Computed values

Al1 Sc1 Si2 [#164] | MACE-MPA-0 (machine-learned potential) | atomic volume 18.0 Å^3/atom